Computed values

Cu2NiCo [No. 156] by EAM (force field) -> lowest optical phonon at the zone centre (negative if imaginary) 84.52 cm⁻¹
Sc4Ir2Rh [R-3m], (0001) surface, 14.6 Å film by hybrid DFT (HSE06) -> density of states within about 0.2 eV of the Fermi level 0.522 states/eV per atom
Pd2CaSb [No. 62] by DFT (PBEsol) -> density of states within about 0.4 eV of the Fermi level 0.324 states/eV per atom
BiZnAg [No. 12], Sb at the Zn position (Sb_Zn), 1 in 8 by DFT (PBEsol) -> density of states within about 0.4 eV of the Fermi level 0.300 states/eV per atom
Ag8Ta [No. 139] by DFT (PBEsol) -> density of states within about 0.4 eV of the Fermi level 0.622 states/eV per atom
NiIrSi4 [No. 166] by SevenNet-l3i5 (machine-learned potential) -> shear modulus (Hill average) 14.69 GPa, Young's modulus (Hill average) 42.59 GPa, elastic constant C11 155.4 GPa, elastic constant C12 113.9 GPa, elastic constant C13 144.4 GPa, elastic constant C33 212.5 GPa
MoTa4 [No. 166] by PET-MAD-S 1.6 (machine-learned potential) -> volume 18 Å³/atom
SnPd5As2 [No. 71] by DFT (r2SCAN) -> volume 17 Å³/atom
Ga2Zn4Y(110) surface [No. 65], 11.6 Å film by r2SCAN-L (remark: doubtful: it includes the strain energy of another functional's geometry) -> surface energy 1.1 J/m2
CsB3H8 [No. 63], neutral missing Cs atom (v_Cs), 72-atom cell by hybrid DFT (HSE06) -> largest shift of a host atom 0.631 Å
Sc2LaMg9 [No. 12], neutral missing Mg atom (v_Mg) (10-fold site), 36-atom cell, from the pure elements by r2SCAN+SOC (remark: doubtful: it includes the strain energy of another functional's geometry) -> formation energy 1.1 eV
SnY5Se4(100) surface [No. 87], 13.7 Å film by DFT (PBEsol) (remark: doubtful) -> density of states within about 0.2 eV of the Fermi level 0.448 states/eV per atom